Relaxed structures from a DFT study of the aqueous equilibrium [Ge(OH)4] + C6H6O3 ⇌ [Ge(C6H5O3)(OH)3(H2O)]; ligand, in any protonation state: maltolate

They can include metastable forms and fragments. Learned potentials proposed many of the starting structures.

A dissolved species (6 C, 1 Ge, 8 H and 6 O atoms, singlet), relaxed in B3LYP-D4 in a continuum of water:
21
pbc="F F F"
Ge -1.724 -1.477 0.418
C 0.76 1.763 -2.256
C 1.033 1.19 -0.915
O 2.166 1.647 -0.332
C 2.572 1.24 0.872
C 1.873 0.332 1.611
C 0.674 -0.186 1.06
O -0.101 -1.04 1.619
C 0.271 0.27 -0.24
O -0.861 -0.264 -0.713
H -0.17 1.35 -2.664
H 1.591 1.533 -2.944
H 0.673 2.86 -2.19
H 3.505 1.714 1.179
H 2.229 0.021 2.593
O -1.236 -3.199 0.504
O -2.703 -0.767 1.748
O -3.019 -1.829 -0.813
H -0.48 -3.313 1.101
H -3.647 -0.831 1.527
H -3.408 -1.015 -1.166

A dissolved species (6 C, 1 Ge, 10 H and 7 O atoms, singlet), relaxed in B3LYP-D4 in a continuum of water:
24
pbc="F F F"
Ge -1.967 0.396 -0.114
C 1.803 -2.683 0.54
C 1.726 -1.312 -0.022
O 2.912 -0.816 -0.446
C 3.038 0.399 -0.979
C 1.973 1.239 -1.135
C 0.703 0.78 -0.713
O -0.392 1.45 -0.794
C 0.597 -0.535 -0.146
O -0.619 -0.907 0.231
H 2.191 -3.385 -0.217
H 2.489 -2.704 1.402
H 0.809 -3.016 0.863
H 4.065 0.626 -1.265
H 2.105 2.228 -1.574
O -2.391 -0.299 -1.746
O -3.055 -0.504 1.035
O -0.974 1.289 1.933
O -2.923 1.951 -0.081
H -2.48 2.645 -0.592
H -3.097 0.222 -2.158
H -3.842 0.027 1.229
H -1.369 2.163 2.082
H -1.301 0.746 2.668

A dissolved species (6 C, 1 Ge, 8 H and 6 O atoms, singlet), relaxed in B3LYP-D4 in a continuum of water:
21
pbc="F F F"
Ge 0.055 1.791 1.369
C 1.661 -1.228 -2.115
C 0.414 -1.231 -1.312
O -0.425 -2.259 -1.583
C -1.593 -2.42 -0.959
C -2.033 -1.559 0.003
C -1.203 -0.461 0.335
O -1.462 0.44 1.21
C 0.047 -0.319 -0.356
O 0.781 0.74 0.003
H 2.221 -2.163 -1.953
H 1.421 -1.162 -3.189
H 2.291 -0.376 -1.834
H -2.133 -3.3 -1.309
H -2.992 -1.719 0.495
O 0.242 1.165 3.045
O -1.206 3.023 1.035
O 1.455 2.966 1.306
H 0.949 1.655 3.497
H 2.311 2.511 1.309
H -0.803 3.906 1.003

A dissolved species with 12 outer waters (6 C, 1 Ge, 32 H and 18 O atoms, singlet), relaxed in B3LYP-D4 in a continuum of water:
57
pbc="F F F"
Ge 0.324 0.283 -0.32
C 2.829 3.675 -2.769
C 3.033 3.101 -1.417
O 4.093 3.612 -0.745
C 4.428 3.212 0.483
C 3.726 2.258 1.159
C 2.601 1.684 0.515
O 1.832 0.787 1.006
C 2.274 2.135 -0.809
O 1.21 1.549 -1.369
H 1.951 3.222 -3.245
H 3.715 3.492 -3.398
H 2.683 4.765 -2.702
H 5.307 3.731 0.864
H 4.025 1.955 2.162
O 0.865 -1.406 -0.195
O -0.776 0.913 0.944
O -0.836 -0.088 -1.678
H 1.601 -1.603 0.447
H -1.742 0.821 0.732
H -1.239 0.73 -2.069
O -4.282 -1.81 0.355
H -3.594 -2.075 -0.314
H -4.124 -2.38 1.122
O -3.87 2.766 -0.881
H -4.772 2.728 -1.232
H -3.815 2.03 -0.22
O -3.479 0.747 0.881
H -3.798 -0.173 0.698
H -3.521 0.849 1.861
O -0.883 -0.595 3.205
H -1.27 -1.432 2.902
H -0.77 -0.062 2.375
O 0.052 -3.685 -1.289
H 0.252 -3.536 -2.23
H 0.31 -2.816 -0.879
O 1.693 -1.429 3.844
H 1.611 -2.049 4.584
H 0.771 -1.128 3.658
O 2.744 -2.342 1.459
H 2.477 -3.266 1.255
H 2.379 -2.13 2.351
O -2.452 -2.285 -1.557
H -1.758 -2.964 -1.428
H -1.93 -1.445 -1.595
O -1.959 2.157 -2.728
H -1.304 2.871 -2.704
H -2.657 2.425 -2.077
O -3.231 0.915 3.64
H -2.425 0.349 3.648
H -3.884 0.43 4.167
O 0.339 -1.749 -3.611
H -0.086 -1.142 -2.961
H -0.331 -1.877 -4.298
O 1.851 -4.841 0.524
H 1.255 -4.545 -0.203
H 2.555 -5.341 0.084

A dissolved species with 12 outer waters (6 C, 1 Ge, 34 H and 19 O atoms, singlet), relaxed in B3LYP-D4 in a continuum of water:
60
pbc="F F F"
Ge 0.274 0.943 -0.023
C 3.419 -2.823 0.044
C 3.609 -1.383 -0.256
O 4.882 -1.034 -0.56
C 5.236 0.217 -0.85
C 4.337 1.245 -0.857
C 2.989 0.949 -0.55
O 2.031 1.805 -0.518
C 2.634 -0.412 -0.249
O 1.358 -0.635 0.018
H 3.757 -3.441 -0.804
H 4.014 -3.113 0.927
H 2.361 -3.029 0.242
H 6.299 0.31 -1.07
H 4.657 2.259 -1.097
O -0.108 0.57 -1.814
O -1.196 0.082 0.675
O 0.931 1.156 1.902
O -0.448 2.648 0.018
H 0.236 3.322 -0.121
H -0.785 1.16 -2.182
H -2.005 0.23 0.125
H 0.314 1.685 2.497
H 0.99 0.248 2.321
O -2.404 3.568 1.718
H -1.748 3.248 1.055
H -3.115 2.886 1.713
O -4.283 1.469 1.766
H -3.723 0.919 2.355
H -4.119 1.097 0.872
O 1.554 -2.861 -3.204
H 2.172 -3.212 -2.545
H 0.721 -2.681 -2.704
O -2.26 0.076 3.152
H -1.797 0.016 2.274
H -2.27 -0.823 3.512
O 1.902 -0.069 -3.614
H 1.883 -1.045 -3.524
H 1.216 0.229 -2.973
O -3.505 0.551 -0.748
H -3.193 1.307 -1.298
H -3.572 -0.23 -1.349
O -0.768 -2.096 -1.916
H -0.723 -2.382 -0.981
H -0.547 -1.129 -1.889
O -3.46 -1.681 -2.362
H -3.972 -2.428 -2.017
H -2.513 -1.929 -2.222
O -0.727 -2.528 0.998
H -0.98 -1.571 0.881
H -1.52 -2.961 1.347
O -0.744 2.358 3.575
H -1.269 1.537 3.695
H -1.337 2.911 3.008
O 1.006 -1.333 2.939
H 0.585 -1.377 3.81
H 0.425 -1.86 2.346
O -2.296 2.68 -2.006
H -2.727 3.52 -2.221
H -1.675 2.869 -1.262
